Computed values

[PBE] O8 Si1 Sn3 (Cmmm), neutral interstitial hydrogen atom (H(i)), 24-atom supercell: largest shift of a host atom = 0.305 Å
[r2SCAN+D3(BJ)] alpha-beryllium chloride (Ibam), tellurium atom occupying a chlorine lattice site (TeCl), doped with 25% tellurium: lattice constant a = 5.414 Å, lattice constant b = 10.54 Å, lattice constant c = 5.347 Å, mean distance from the doped site to its 2 nearest neighbours = 2.435 Å, change in volume per atom = 16.61 %
[r2SCAN] Al1 As1 Ga2 Sb2 (P3m1), (11-20) surface plane, film 6.4 angstroms in thickness: mean distance to the nearest neighbour = 2.551 Å, distance between the film's outermost nuclei = 4.917 Å, shortest distance between two atoms = 2.424 Å
[GFN1-xTB (tight binding)] C1 Ge1 Si4 (Cm), nitrogen atom occupying a carbon lattice site (NC), 1 out of 6: density of states within about 0.4 eV of the Fermi level = 0.132 states/eV per atom